r²SCAN+rVV10 run on Hg3PaSe2F6 [C2/m] finished: enthalpy of formation = -2.3 eV per atom
r²SCAN run on Heusler Co2ZrAl finished: interband ε2 at 3 eV = 19, interband ε2 at 5 eV = 11
r²SCAN run on TiV4Ir5 [Pmma] finished: magnetisation μ0M = 0.060 T, spin polarization ratio at the Fermi level = 15 %
r²SCAN run on Ca3Pt2Zn2As4 [P-3m1] finished: enthalpy of formation = -1.0 eV per atom
r²SCAN run on GdNiZn [P-62m] finished: bulk modulus = 91 GPa
r²SCAN run on La3PtSi2 [Pnma] finished: La 5d orbital occupancy per atom = 2.1, occupied La 5d band center relative to the Fermi level = -2.09 eV, La 4f orbital occupancy per atom = 0.2, occupied La 4f band center relative to the Fermi level = -1.63 eV, Pt 5d orbital occupancy per atom = 8.8, occupied Pt 5d band center relative to the Fermi level = -3.82 eV
r²SCAN run on Y2MgAu4Zn3 [P-4m2] finished: density of states at the Fermi energy including spin-orbit interaction = 0.43 per eV per atom
r²SCAN run on LiGdO2 [Pnma] finished: max. atomic-sphere spin moment ms = 6.83 μ_B, energy of the most stable non-altermagnetic spin configuration with respect to the most stable altermagnetic one = -2.2 meV per magnetic atom
r²SCAN run on CaCu3Ga2Nb2O12 [Pn-3] finished: Cu–O nearest-neighbor distance = 1.97 Å, Ga–O nearest-neighbor distance = 1.98 Å, Nb–O nearest-neighbor distance = 1.99 Å, Ca–O nearest-neighbor distance = 2.62 Å
r²SCAN run on BaGa2O4 [Cmc21] finished: bulk modulus = 80 GPa
r²SCAN+U run on Na4CrV3O8 [C2/m] finished: enthalpy of formation = -2.3 eV per atom
r²SCAN run on UFeAs [C2/m], 57Fe Mössbauer spectrum finished: isomeric shift of Fe referred to alpha iron = 0.26 mm/s, Mössbauer quadrupole splitting of iron = 1.83 mm/s, Vzz at the Fe nucleus = 11.0 ×10²¹ V/m², ηQ(Fe) = 0.12, spin magnetic moment within the sphere around the iron atom = 0.36 μ_B
r²SCAN+rVV10 run on CsSrMnS4 [P21/m] finished: Mn–S nearest-neighbor distance = 2.08 Å, Sr–S nearest-neighbor distance = 3.00 Å, Cs–S nearest-neighbor distance = 3.47 Å
r²SCAN+rVV10 run on Pb4Sb6S13 [C2/m] finished: density = 5.77 g cm⁻³; vs observed: density = 5.743 g/cm³ (robinsonite, monoclinic, X-ray density)
r²SCAN run on CaTa2O6 [Fm-3m] finished: enthalpy of formation = -3.2 eV per atom
r²SCAN run on ScIr2Si2 [I4/mmm] finished: perceptual lightness L* = 74, a* (CIELAB colour) = 3, b* value = 3, CIELAB chroma = 4